free-standing ZrO2 slab (parent phase: monoclinic P21/c, orientation: (-111), cation layers: 6), unpassivated, 44 Å² cell containing 1 Mg_Zr and 1 oxygen vacancy, dopants in the first cation layer at the surface / one-shot HSE06 on r2SCAN+rVV10 orbitals and geometries (remark: not checked against measurements) / solution energy (taking up rock-salt MgO and giving off monoclinic ZrO2) 0.286 eV per Mg
reaction Ti(N(CH3)2)3(Cp)* → Ti(CH3NCH2)(N(CH3)2)2(Cp)* + H* on Si-terminated C54-TiSi2(111) precovered with 8.8 Cl per nm², A = 1.82 nm² / RPBE//rev-vdW-DF2 (remark: the surface itself rearranges; counts from the reactant's rearranged layer; may include a further rebuilding of the surface; only an estimate, as no saddle converged; it binds differently on the clean surface) / energy of the transition state less that on the clean surface, both relative to the gas -0.45 eV
Cl-Si(100) surface (2×1, 1 Cl on each dimer atom), etch step (*Si)2(*SiCl)SiCl + HCl(g) → (*Si)(*SiCl)SiCl2 + *SiH (HCl breaking the Si-Si back bond; doped with As; As in place of a subsurface Si, two bonds from the site), in-plane cell area of 1.18 nm² / RPBE//r2SCAN+rVV10 (remark: r2SCAN+rVV10 missed its lab check on barriers; a lower path may exist; a state is metallic, and so sensitive to the k-mesh; for very heavy doping, and the dopant's effect is uncertain by about 0.1 eV; other bonds change too) / activation barrier (from the adsorbed state) 2.16 eV / transition-state energy (relative to the separated reactants) 2.23 eV / reverse barrier (from an intermediate) 0.94 eV / overall barrier (largest rise from any state to a later one) 2.23 eV
AlCp adsorbed on Al/Cu-terminated η2-CuAl(001) (axes b < c < a) / RPBE//rev-vdW-DF2 (remark: the same calculation in rev-vdW-DF2 missed its lab check on binding energies) / harmonic free energy of adsorption at 10 Pa (200 °C) 0.35 eV / harmonic free energy of adsorption at 10 Pa (300 °C) 0.58 eV / harmonic free energy of adsorption at 10 Pa (400 °C) 0.81 eV
amorphous Ga-Zn oxide (Ga:Zn = 2:1), Ga atom (bonded to 5 O at 1.87 to 2.14 Å), defect-free, quenched sample 5 / HSE06 on r2SCAN geometries (remark: such values missed their lab check; a learned potential made the glass) / quadrupole coupling C_Q of ⁷¹Ga 13.7 MHz
reaction Si2H6* → 2 SiH3* on Ni-terminated δ-Ni2Si(100) (axes b < a < c) precovered with 5.7 CO per nm², A = 1.05 nm² / harmonic transition-state theory on RPBE//rev-vdW-DF2 (remark: an adsorbate has partly split; it may split as it lands; the layer rearranges into a higher form than its reference, and a lower one may exist) / log10 of the forward rate constant in s⁻¹ (200 °C) 8.8 / log10 of the forward rate constant in s⁻¹ (300 °C) 9.5 / log10 of the forward rate constant in s⁻¹ (400 °C) 10.0
a-GaZnO (Ga:Zn = 1:1), Zn atom (neighbours O at 1.92, 2.02 and 2.19 Å; nearest metal Zn at 2.78 Å; 2.73 Å from the defect) with the most spin in its sphere at an O vacancy holding one H (charge 0; as H on metal; the missing O was bonded to 1 Ga and 3 Zn; nearest metals Zn at 1.7 Å, Zn at 2.0 Å, Ga at 2.2 Å, Zn at 2.7 Å and Zn at 3.0 Å) / LAK on r2SCAN geometries (remark: a learned potential made the glass; it may ionize in a larger cell; this form is never the stable one in HSE06) / net s spin on the atom (in its PAW sphere) 0.087 electrons / net p spin on the atom (in its PAW sphere) 0.055 electrons / net d spin on the atom (in its PAW sphere) 0.003 electrons
Ni (Fm-3m), interstitial I atom (I_i), FM, other low-energy site, I-for-Ni kick-out, I bonded to 13 Ni, Ni sublattice locally displaced, 0.00 Å from the nearest undistorted Ni site / RPBE / Bader charge of I 0.02 e / Bader volume of I 18.3 Å³ / magnetic moment of I 0.04 μB / change in total magnetic moment from the perfect crystal -2.9 μB
hydrolytic Si–N scission mediated by aqueous H3PO4 in a Si(OH)3-NHSi(NH2)3 cluster representing silicon nitride, microsolvated by 3 extra waters, 1 mol/L etchant, associative route / r2SCAN-D4/SMD//B3LYP-D4 (remark: this method missed its lab check) / Gibbs energy of the fourth transition state relative to the separated reactants (Si-N breaks and H transfer, 25 °C) 10.3 kJ/mol / Gibbs energy of the product complex relative to the separated reactants (25 °C) -55.4 kJ/mol
bare TiN(100), band of the antisymmetric C-H stretch of CH3 bonded to Si (4 modes per cell) at the reacting site after the step SiMe3Cl → SiMe3* + Cl*, 1.2 nm² cell / DFT-PBEsol (remark: the product may have lower forms) / mean length of the stretching bonds 1.105 Å
a single Al adatom at an A step (with a square microfacet) of Zr(0001) / DFT-PBEsol / energy at the step's foot relative to the terrace -0.791 eV
monoclinic Ga2O3, Na dopant on a Ga site (NaGa), Ga site type: 6 × O at mean 2.00 Å, spin polarization 0 μB at q = 0 and 1 μB at q = -1 / DD-r2SCAN / transition level above valence band (0/-1) 1.70 eV / transition level below conduction band (0/-1) 3.84 eV